Computed values

Boltzmann equation in the hybrid HSE06, with Al's mass set to 69.7 gives delafossite CuAlO2 (R-3m, #166) (temperature: 300, mass of: Al, mass: 69.7) a HSE06 Boltzmann-transport mean phonon thermal conductivity at 300 K with mass substitution on one element of 47.37 W/m·K, a phonon thermal conductivity κph in the best heat-conducting direction at 300 K from HSE06 Boltzmann transport, with the mass of one atomic species altered of 63.87 W/m·K, a smallest eigenvalue of κ_lat (HSE06, phonon BTE, T = 300 K, one element's mass altered) of 39.11 W/m·K, a lattice thermal conductivity anisotropy ratio κ_max/κ_min at 300 K (BTE, HSE06, one element's mass changed) of 1.63, a mean lattice thermal conductivity κl at 300 K from HSE06 Boltzmann transport, with all elements monoisotopic and one assigned a different mass of 48.02 W/m·K and a mean frequency-normalised phonon broadening at 300 K from HSE06 Boltzmann transport with one element's atomic mass artificially changed of 1.10 %.

Boltzmann equation in the hybrid HSE06, with Si's mass set to 72.6 predicts that SnGe4Si2 (P-1) (temperature: 300, mass of: Si, mass: 72.6) has a HSE06 Boltzmann-transport mean phonon thermal conductivity at 300 K with mass substitution on one element of 25.85 W/m·K, a phonon thermal conductivity κph in the best heat-conducting direction at 300 K from HSE06 Boltzmann transport, with the mass of one atomic species altered of 26.84 W/m·K, a smallest eigenvalue of κ_lat (HSE06, phonon BTE, T = 300 K, one element's mass altered) of 25.32 W/m·K, a lattice thermal conductivity anisotropy ratio κ_max/κ_min at 300 K (BTE, HSE06, one element's mass changed) of 1.06, a mean lattice thermal conductivity κl at 300 K from HSE06 Boltzmann transport, with all elements monoisotopic and one assigned a different mass of 27.23 W/m·K and a mean frequency-normalised phonon broadening at 300 K from HSE06 Boltzmann transport with one element's atomic mass artificially changed of 0.43 %.

Boltzmann equation in the hybrid HSE06, with B's mass set to 69.7 predicts that B2AsP (I-42d, #122) (temperature: 300, mass of: B, mass: 69.7) has a HSE06 Boltzmann-transport mean phonon thermal conductivity at 300 K with mass substitution on one element of 113.72 W/m·K, a phonon thermal conductivity κph in the best heat-conducting direction at 300 K from HSE06 Boltzmann transport, with the mass of one atomic species altered of 114.89 W/m·K, a smallest eigenvalue of κ_lat (HSE06, phonon BTE, T = 300 K, one element's mass altered) of 113.13 W/m·K, a lattice thermal conductivity anisotropy ratio κ_max/κ_min at 300 K (BTE, HSE06, one element's mass changed) of 1.02, a mean lattice thermal conductivity κl at 300 K from HSE06 Boltzmann transport, with all elements monoisotopic and one assigned a different mass of 144.20 W/m·K and a mean frequency-normalised phonon broadening at 300 K from HSE06 Boltzmann transport with one element's atomic mass artificially changed of 0.20 %.

Boltzmann equation in the hybrid HSE06, with Cu's mass set to 106.4 predicts that CuPdO2 (Pmna, #53) (temperature: 300, mass of: Cu, mass: 106.4) (remark: without scattering by spins) has a HSE06 Boltzmann-transport mean phonon thermal conductivity at 300 K with mass substitution on one element of 57.80 W/m·K, a phonon thermal conductivity κph in the best heat-conducting direction at 300 K from HSE06 Boltzmann transport, with the mass of one atomic species altered of 60.42 W/m·K, a smallest eigenvalue of κ_lat (HSE06, phonon BTE, T = 300 K, one element's mass altered) of 54.15 W/m·K, a lattice thermal conductivity anisotropy ratio κ_max/κ_min at 300 K (BTE, HSE06, one element's mass changed) of 1.12, a mean lattice thermal conductivity κl at 300 K from HSE06 Boltzmann transport, with all elements monoisotopic and one assigned a different mass of 62.05 W/m·K and a lattice thermal conductivity along the a axis at 300 K from the Boltzmann transport equation using HSE06, with the mass of one element altered of 54.15 W/m·K.

Boltzmann equation in the hybrid HSE06, with Li's mass set to 1 predicts that tetragonal LiBO2 (temperature: 300, grain: 20, mass of: Li, mass: 1.0) has a HSE06 Boltzmann-transport mean phonon thermal conductivity at 300 K with mass substitution on one element of 81.18 W/m·K, a phonon thermal conductivity κph in the best heat-conducting direction at 300 K from HSE06 Boltzmann transport, with the mass of one atomic species altered of 83.93 W/m·K, a smallest eigenvalue of κ_lat (HSE06, phonon BTE, T = 300 K, one element's mass altered) of 79.81 W/m·K, a lattice thermal conductivity anisotropy ratio κ_max/κ_min at 300 K (BTE, HSE06, one element's mass changed) of 1.05, a mean lattice thermal conductivity κl at 300 K from HSE06 Boltzmann transport, with all elements monoisotopic and one assigned a different mass of 82.62 W/m·K and a mean frequency-normalised phonon broadening at 300 K from HSE06 Boltzmann transport with one element's atomic mass artificially changed of 0.49 %.

Boltzmann equation in the hybrid HSE06, with Ba's mass set to 40 gives Ba2ScSbO6 (Fm-3m, #225) (temperature: 300, mass of: Ba, mass: 40.0) a HSE06 Boltzmann-transport mean phonon thermal conductivity at 300 K with mass substitution on one element of 11.21 W/m·K, a phonon thermal conductivity κph in the best heat-conducting direction at 300 K from HSE06 Boltzmann transport, with the mass of one atomic species altered of 11.21 W/m·K, a smallest eigenvalue of κ_lat (HSE06, phonon BTE, T = 300 K, one element's mass altered) of 11.21 W/m·K, a lattice thermal conductivity anisotropy ratio κ_max/κ_min at 300 K (BTE, HSE06, one element's mass changed) of 1.00, a mean lattice thermal conductivity κl at 300 K from HSE06 Boltzmann transport, with all elements monoisotopic and one assigned a different mass of 11.24 W/m·K and a mean frequency-normalised phonon broadening at 300 K from HSE06 Boltzmann transport with one element's atomic mass artificially changed of 1.35 %.

Boltzmann equation in the hybrid HSE06, with O's mass set to 4 gives cubic BaSnO3 (temperature: 300, grain: 20, mass of: O, mass: 4.0) a HSE06 Boltzmann-transport mean phonon thermal conductivity at 300 K with mass substitution on one element of 13.17 W/m·K, a phonon thermal conductivity κph in the best heat-conducting direction at 300 K from HSE06 Boltzmann transport, with the mass of one atomic species altered of 13.17 W/m·K, a smallest eigenvalue of κ_lat (HSE06, phonon BTE, T = 300 K, one element's mass altered) of 13.17 W/m·K, a lattice thermal conductivity anisotropy ratio κ_max/κ_min at 300 K (BTE, HSE06, one element's mass changed) of 1.00, a mean lattice thermal conductivity κl at 300 K from HSE06 Boltzmann transport, with all elements monoisotopic and one assigned a different mass of 13.66 W/m·K and a mean frequency-normalised phonon broadening at 300 K from HSE06 Boltzmann transport with one element's atomic mass artificially changed of 2.21 %.

Boltzmann equation in the hybrid HSE06, with Al's mass set to 89 gives MgAl2SiP4 (Pmn2_1, #31) (temperature: 300, grain: 20, mass of: Al, mass: 89.0) a HSE06 Boltzmann-transport mean phonon thermal conductivity at 300 K with mass substitution on one element of 27.35 W/m·K, a phonon thermal conductivity κph in the best heat-conducting direction at 300 K from HSE06 Boltzmann transport, with the mass of one atomic species altered of 29.44 W/m·K, a smallest eigenvalue of κ_lat (HSE06, phonon BTE, T = 300 K, one element's mass altered) of 26.05 W/m·K, a lattice thermal conductivity anisotropy ratio κ_max/κ_min at 300 K (BTE, HSE06, one element's mass changed) of 1.13, a mean lattice thermal conductivity κl at 300 K from HSE06 Boltzmann transport, with all elements monoisotopic and one assigned a different mass of 27.49 W/m·K and a mean frequency-normalised phonon broadening at 300 K from HSE06 Boltzmann transport with one element's atomic mass artificially changed of 0.61 %.

Boltzmann equation in the hybrid HSE06, with Re's mass set to 72 predicts that ReAl2Si (P4_2/mnm, #136) (temperature: 300, mass of: Re, mass: 72.0) has a HSE06 Boltzmann-transport mean phonon thermal conductivity at 300 K with mass substitution on one element of 15.32 W/m·K, a phonon thermal conductivity κph in the best heat-conducting direction at 300 K from HSE06 Boltzmann transport, with the mass of one atomic species altered of 16.13 W/m·K, a smallest eigenvalue of κ_lat (HSE06, phonon BTE, T = 300 K, one element's mass altered) of 13.69 W/m·K, a lattice thermal conductivity anisotropy ratio κ_max/κ_min at 300 K (BTE, HSE06, one element's mass changed) of 1.18, a mean lattice thermal conductivity κl at 300 K from HSE06 Boltzmann transport, with all elements monoisotopic and one assigned a different mass of 15.43 W/m·K and a mean frequency-normalised phonon broadening at 300 K from HSE06 Boltzmann transport with one element's atomic mass artificially changed of 0.67 %.

Boltzmann equation in the hybrid HSE06, with Au's mass set to 108 gives Au3SbS3 (R3c, #161) (temperature: 300, mass of: Au, mass: 108.0) a HSE06 Boltzmann-transport mean phonon thermal conductivity at 300 K with mass substitution on one element of 1.59 W/m·K, a phonon thermal conductivity κph in the best heat-conducting direction at 300 K from HSE06 Boltzmann transport, with the mass of one atomic species altered of 1.95 W/m·K, a smallest eigenvalue of κ_lat (HSE06, phonon BTE, T = 300 K, one element's mass altered) of 1.40 W/m·K, a lattice thermal conductivity anisotropy ratio κ_max/κ_min at 300 K (BTE, HSE06, one element's mass changed) of 1.39, a mean lattice thermal conductivity κl at 300 K from HSE06 Boltzmann transport, with all elements monoisotopic and one assigned a different mass of 1.60 W/m·K and a mean frequency-normalised phonon broadening at 300 K from HSE06 Boltzmann transport with one element's atomic mass artificially changed of 1.10 %.

Boltzmann equation in the hybrid HSE06, with B's mass set to 27 predicts that calcite-type AlBO3 (temperature: 300, grain: 20, mass of: B, mass: 27.0) has a HSE06 Boltzmann-transport mean phonon thermal conductivity at 300 K with mass substitution on one element of 36.47 W/m·K, a phonon thermal conductivity κph in the best heat-conducting direction at 300 K from HSE06 Boltzmann transport, with the mass of one atomic species altered of 37.44 W/m·K, a smallest eigenvalue of κ_lat (HSE06, phonon BTE, T = 300 K, one element's mass altered) of 34.52 W/m·K, a lattice thermal conductivity anisotropy ratio κ_max/κ_min at 300 K (BTE, HSE06, one element's mass changed) of 1.08, a mean lattice thermal conductivity κl at 300 K from HSE06 Boltzmann transport, with all elements monoisotopic and one assigned a different mass of 38.19 W/m·K and a mean frequency-normalised phonon broadening at 300 K from HSE06 Boltzmann transport with one element's atomic mass artificially changed of 0.63 %.

Boltzmann equation in the hybrid HSE06, with Cu's mass set to 16 predicts that delafossite LaCuO2 (R-3m) (temperature: 300, mass of: Cu, mass: 16.0) has a HSE06 Boltzmann-transport mean phonon thermal conductivity at 300 K with mass substitution on one element of 17.13 W/m·K, a phonon thermal conductivity κph in the best heat-conducting direction at 300 K from HSE06 Boltzmann transport, with the mass of one atomic species altered of 23.02 W/m·K, a smallest eigenvalue of κ_lat (HSE06, phonon BTE, T = 300 K, one element's mass altered) of 14.18 W/m·K, a lattice thermal conductivity anisotropy ratio κ_max/κ_min at 300 K (BTE, HSE06, one element's mass changed) of 1.62, a mean lattice thermal conductivity κl at 300 K from HSE06 Boltzmann transport, with all elements monoisotopic and one assigned a different mass of 17.15 W/m·K and a mean frequency-normalised phonon broadening at 300 K from HSE06 Boltzmann transport with one element's atomic mass artificially changed of 2.40 %.

Boltzmann equation in the hybrid HSE06, with Cr's mass set to 27 predicts that FeCrO3 (R3c) (temperature: 300, mass of: Cr, mass: 27.0) (remark: without scattering by spins) has a HSE06 Boltzmann-transport mean phonon thermal conductivity at 300 K with mass substitution on one element of 19.36 W/m·K, a phonon thermal conductivity κph in the best heat-conducting direction at 300 K from HSE06 Boltzmann transport, with the mass of one atomic species altered of 21.00 W/m·K, a smallest eigenvalue of κ_lat (HSE06, phonon BTE, T = 300 K, one element's mass altered) of 18.55 W/m·K, a lattice thermal conductivity anisotropy ratio κ_max/κ_min at 300 K (BTE, HSE06, one element's mass changed) of 1.13, a mean lattice thermal conductivity κl at 300 K from HSE06 Boltzmann transport, with all elements monoisotopic and one assigned a different mass of 19.44 W/m·K and a lattice thermal conductivity along the a axis at 300 K from the Boltzmann transport equation using HSE06, with the mass of one element altered of 18.55 W/m·K.

Boltzmann equation in the hybrid HSE06, with Al's mass set to 69.7 gives ZnAl2SnN4 (I-4, #82) (temperature: 300, grain: 20, mass of: Al, mass: 69.7) a HSE06 Boltzmann-transport mean phonon thermal conductivity at 300 K with mass substitution on one element of 59.26 W/m·K, a phonon thermal conductivity κph in the best heat-conducting direction at 300 K from HSE06 Boltzmann transport, with the mass of one atomic species altered of 59.47 W/m·K, a smallest eigenvalue of κ_lat (HSE06, phonon BTE, T = 300 K, one element's mass altered) of 58.84 W/m·K, a lattice thermal conductivity anisotropy ratio κ_max/κ_min at 300 K (BTE, HSE06, one element's mass changed) of 1.01, a mean lattice thermal conductivity κl at 300 K from HSE06 Boltzmann transport, with all elements monoisotopic and one assigned a different mass of 64.80 W/m·K and a mean frequency-normalised phonon broadening at 300 K from HSE06 Boltzmann transport with one element's atomic mass artificially changed of 0.36 %.

Boltzmann equation in the hybrid HSE06, with In's mass set to 45 gives InAlF6 (P312) (temperature: 300, mass of: In, mass: 45.0) a HSE06 Boltzmann-transport mean phonon thermal conductivity at 300 K with mass substitution on one element of 10.64 W/m·K, a phonon thermal conductivity κph in the best heat-conducting direction at 300 K from HSE06 Boltzmann transport, with the mass of one atomic species altered of 14.59 W/m·K, a smallest eigenvalue of κ_lat (HSE06, phonon BTE, T = 300 K, one element's mass altered) of 8.67 W/m·K, a lattice thermal conductivity anisotropy ratio κ_max/κ_min at 300 K (BTE, HSE06, one element's mass changed) of 1.68, a mean lattice thermal conductivity κl at 300 K from HSE06 Boltzmann transport, with all elements monoisotopic and one assigned a different mass of 10.64 W/m·K and a mean frequency-normalised phonon broadening at 300 K from HSE06 Boltzmann transport with one element's atomic mass artificially changed of 1.61 %.

Boltzmann equation in the hybrid HSE06, with Rh's mass set to 27 predicts that RhBO3 (R-3c, #167) (temperature: 300, mass of: Rh, mass: 27.0) has a HSE06 Boltzmann-transport mean phonon thermal conductivity at 300 K with mass substitution on one element of 84.87 W/m·K, a phonon thermal conductivity κph in the best heat-conducting direction at 300 K from HSE06 Boltzmann transport, with the mass of one atomic species altered of 85.80 W/m·K, a smallest eigenvalue of κ_lat (HSE06, phonon BTE, T = 300 K, one element's mass altered) of 84.41 W/m·K, a lattice thermal conductivity anisotropy ratio κ_max/κ_min at 300 K (BTE, HSE06, one element's mass changed) of 1.02, a mean lattice thermal conductivity κl at 300 K from HSE06 Boltzmann transport, with all elements monoisotopic and one assigned a different mass of 86.63 W/m·K and a mean frequency-normalised phonon broadening at 300 K from HSE06 Boltzmann transport with one element's atomic mass artificially changed of 0.30 %.

Boltzmann equation in the hybrid HSE06, with Be's mass set to 24.3 predicts that BeCo2O4 (Fd-3m, #227) (temperature: 300, mass of: Be, mass: 24.3) has a HSE06 Boltzmann-transport mean phonon thermal conductivity at 300 K with mass substitution on one element of 64.23 W/m·K, a phonon thermal conductivity κph in the best heat-conducting direction at 300 K from HSE06 Boltzmann transport, with the mass of one atomic species altered of 64.23 W/m·K, a smallest eigenvalue of κ_lat (HSE06, phonon BTE, T = 300 K, one element's mass altered) of 64.23 W/m·K, a lattice thermal conductivity anisotropy ratio κ_max/κ_min at 300 K (BTE, HSE06, one element's mass changed) of 1.00, a mean lattice thermal conductivity κl at 300 K from HSE06 Boltzmann transport, with all elements monoisotopic and one assigned a different mass of 64.29 W/m·K and a mean frequency-normalised phonon broadening at 300 K from HSE06 Boltzmann transport with one element's atomic mass artificially changed of 0.60 %.

Boltzmann equation in the hybrid HSE06, with Ba's mass set to 87.6 predicts that BaSrAlTaO6 (F-43m) (temperature: 300, mass of: Ba, mass: 87.6) has a HSE06 Boltzmann-transport mean phonon thermal conductivity at 300 K with mass substitution on one element of 6.38 W/m·K, a phonon thermal conductivity κph in the best heat-conducting direction at 300 K from HSE06 Boltzmann transport, with the mass of one atomic species altered of 6.38 W/m·K, a smallest eigenvalue of κ_lat (HSE06, phonon BTE, T = 300 K, one element's mass altered) of 6.38 W/m·K, a lattice thermal conductivity anisotropy ratio κ_max/κ_min at 300 K (BTE, HSE06, one element's mass changed) of 1.00, a mean lattice thermal conductivity κl at 300 K from HSE06 Boltzmann transport, with all elements monoisotopic and one assigned a different mass of 6.39 W/m·K and a mean frequency-normalised phonon broadening at 300 K from HSE06 Boltzmann transport with one element's atomic mass artificially changed of 1.78 %.

Boltzmann equation in the hybrid HSE06, with Zn's mass set to 9 gives ZnB2O4 (I-4, #82) (temperature: 300, mass of: Zn, mass: 9.0) a HSE06 Boltzmann-transport mean phonon thermal conductivity at 300 K with mass substitution on one element of 62.56 W/m·K, a phonon thermal conductivity κph in the best heat-conducting direction at 300 K from HSE06 Boltzmann transport, with the mass of one atomic species altered of 63.04 W/m·K, a smallest eigenvalue of κ_lat (HSE06, phonon BTE, T = 300 K, one element's mass altered) of 61.61 W/m·K, a lattice thermal conductivity anisotropy ratio κ_max/κ_min at 300 K (BTE, HSE06, one element's mass changed) of 1.02, a mean lattice thermal conductivity κl at 300 K from HSE06 Boltzmann transport, with all elements monoisotopic and one assigned a different mass of 63.72 W/m·K and a mean frequency-normalised phonon broadening at 300 K from HSE06 Boltzmann transport with one element's atomic mass artificially changed of 0.53 %.

Boltzmann equation in the hybrid HSE06, with S's mass set to 79 predicts that ErHS (P-6m2) (temperature: 300, grain: 20, mass of: S, mass: 79.0) has a HSE06 Boltzmann-transport mean phonon thermal conductivity at 300 K with mass substitution on one element of 27.03 W/m·K, a phonon thermal conductivity κph in the best heat-conducting direction at 300 K from HSE06 Boltzmann transport, with the mass of one atomic species altered of 29.27 W/m·K, a smallest eigenvalue of κ_lat (HSE06, phonon BTE, T = 300 K, one element's mass altered) of 22.56 W/m·K, a lattice thermal conductivity anisotropy ratio κ_max/κ_min at 300 K (BTE, HSE06, one element's mass changed) of 1.30, a mean lattice thermal conductivity κl at 300 K from HSE06 Boltzmann transport, with all elements monoisotopic and one assigned a different mass of 30.15 W/m·K and a mean frequency-normalised phonon broadening at 300 K from HSE06 Boltzmann transport with one element's atomic mass artificially changed of 0.27 %.